At the r2SCAN meta-GGA level, Nb2GaSb3 (P-4m2) shows an avg. Bader vol. (Nb) of 16.1 Å^3, an avg. Bader vol. (Ga) of 16.4 Å^3 and an avg. Bader vol. (Sb) of 24.8 Å^3. At the r2SCAN meta-GGA level, Zr2Mo4Zn3C3 (C2/c) shows an avg. Bader vol. (Zr) of 14.5 Å^3, an avg. Bader vol. (Mo) of 14.5 Å^3, an avg. Bader vol. (Zn) of 16.6 Å^3 and an avg. Bader vol. (C) of 10.2 Å^3. According to r2SCAN+rVV10, SnN2Se2 (C2/m) has an avg. Bader vol. (Sn) of 16.5 Å^3, an avg. Bader vol. (N) of 19.2 Å^3 and an avg. Bader vol. (Se) of 33.4 Å^3. At the r2SCAN meta-GGA level, Na5Bi(P2O7)2 (P-1) shows an avg. Bader vol. (Na) of 8.8 Å^3, an avg. Bader vol. (Bi) of 17.8 Å^3, an avg. Bader vol. (P) of 2.9 Å^3 and an avg. Bader vol. (O) of 16.4 Å^3. At the r2SCAN+rVV10 level, C4H24B2MgN4 (P21212) shows an avg. Bader vol. (N) of 14.1 Å^3, an avg. Bader vol. (H) of 6.8 Å^3, an avg. Bader vol. (Mg) of 5.2 Å^3, an avg. Bader vol. (B) of 3.8 Å^3 and an avg. Bader vol. (C) of 7.7 Å^3. At the r2SCAN meta-GGA level, Ag(BF4)F (P4/n) shows an avg. Bader vol. (Ag) of 15.1 Å^3, an avg. Bader vol. (B) of 1.0 Å^3 and an avg. Bader vol. (F) of 14.5 Å^3. At the r2SCAN+rVV10 level, Ba6Bi2PTe (P21/c) shows an avg. Bader vol. (Ba) of 35.4 Å^3, an avg. Bader vol. (Bi) of 70.2 Å^3, an avg. Bader vol. (P) of 43.6 Å^3 and an avg. Bader vol. (Te) of 55.9 Å^3. At the r2SCAN meta-GGA level, La2PdP2 (P63/mmc) shows an avg. Bader vol. (La) of 21.8 Å^3, an avg. Bader vol. (Pd) of 20.1 Å^3 and an avg. Bader vol. (P) of 27.8 Å^3. According to r2SCAN+rVV10, Y4N3 (R-3m) has an avg. Bader vol. (Y) of 16.1 Å^3 and an avg. Bader vol. (N) of 16.3 Å^3. According to r2SCAN meta-GGA, MgZrPt2Zn2 (P-3m1) has an avg. Bader vol. (Mg) of 5.6 Å^3, an avg. Bader vol. (Zr) of 14.0 Å^3, an avg. Bader vol. (Pt) of 26.0 Å^3 and an avg. Bader vol. (Zn) of 14.1 Å^3. According to r2SCAN+rVV10, CsKZrCl6 (P-31c) has an avg. Bader vol. (Cs) of 39.1 Å^3, an avg. Bader vol. (K) of 21.9 Å^3, an avg. Bader vol. (Zr) of 11.6 Å^3 and an avg. Bader vol. (Cl) of 35.7 Å^3. At the r2SCAN meta-GGA level, Tb3Au3Sb4 (I-43d) shows an avg. Bader vol. (Tb) of 17.7 Å^3, an avg. Bader vol. (Au) of 24.8 Å^3 and an avg. Bader vol. (Sb) of 28.9 Å^3. At the r2SCAN meta-GGA level, Sc4BiSb2Se (P2/m) shows an avg. Bader vol. (Sc) of 12.3 Å^3, an avg. Bader vol. (Bi) of 39.0 Å^3, an avg. Bader vol. (Sb) of 38.2 Å^3 and an avg. Bader vol. (Se) of 32.8 Å^3. At the r2SCAN meta-GGA level, Ba2Pd4SnSb3 (P-4m2) shows an avg. Bader vol. (Ba) of 25.9 Å^3, an avg. Bader vol. (Pd) of 22.5 Å^3, an avg. Bader vol. (Sn) of 23.7 Å^3 and an avg. Bader vol. (Sb) of 26.4 Å^3. At the r2SCAN+rVV10 level, C6H4PbS2 (P21/c) shows an avg. Bader vol. (Pb) of 27.5 Å^3, an avg. Bader vol. (C) of 10.2 Å^3, an avg. Bader vol. (H) of 5.8 Å^3 and an avg. Bader vol. (S) of 27.5 Å^3. According to r2SCAN meta-GGA, MnPt15Cu4 (P4/mmm) has an avg. Bader vol. (Mn) of 9.4 Å^3, an avg. Bader vol. (Pt) of 16.1 Å^3 and an avg. Bader vol. (Cu) of 9.9 Å^3. At the r2SCAN+U level, βII-dilithium manganese silicate shows an avg. Bader vol. (Li) of 3.0 Å^3, an avg. Bader vol. (Mn) of 11.8 Å^3, an avg. Bader vol. (Si) of 2.8 Å^3 and an avg. Bader vol. (O) of 15.8 Å^3. According to r2SCAN meta-GGA, Sc8AsP3Te3 (R-3m) has an avg. Bader vol. (Sc) of 13.5 Å^3, an avg. Bader vol. (As) of 29.8 Å^3, an avg. Bader vol. (P) of 30.2 Å^3 and an avg. Bader vol. (Te) of 37.8 Å^3. According to r2SCAN meta-GGA, Nb3AsP6O24 (R3) has an avg. Bader vol. (Nb) of 8.9 Å^3, an avg. Bader vol. (As) of 11.1 Å^3, an avg. Bader vol. (P) of 2.8 Å^3 and an avg. Bader vol. (O) of 16.4 Å^3. At the r2SCAN meta-GGA level, Mn2RuSe4 (C2/m) shows an avg. Bader vol. (Mn) of 11.4 Å^3, an avg. Bader vol. (Ru) of 15.4 Å^3 and an avg. Bader vol. (Se) of 24.3 Å^3. According to r2SCAN meta-GGA, LaNi4B (P6/mmm) has an avg. Bader vol. (La) of 18.8 Å^3, an avg. Bader vol. (Ni) of 12.6 Å^3 and an avg. Bader vol. (B) of 7.9 Å^3. At the r2SCAN meta-GGA level, SrAgGa2Ge (Imm2) shows an avg. Bader vol. (Sr) of 19.2 Å^3, an avg. Bader vol. (Ag) of 22.2 Å^3, an avg. Bader vol. (Ga) of 20.1 Å^3 and an avg. Bader vol. (Ge) of 24.6 Å^3. According to r2SCAN+rVV10, Sr8CaP6 (R-3) has an avg. Bader vol. (Sr) of 21.0 Å^3, an avg. Bader vol. (Ca) of 16.3 Å^3 and an avg. Bader vol. (P) of 43.6 Å^3. At the r2SCAN+U level, SrCa7Mn6Ti2O24 (Amm2) shows an avg. Bader vol. (Sr) of 14.3 Å^3, an avg. Bader vol. (Ca) of 11.2 Å^3, an avg. Bader vol. (Mn) of 6.5 Å^3, an avg. Bader vol. (Ti) of 6.5 Å^3 and an avg. Bader vol. (O) of 11.7 Å^3.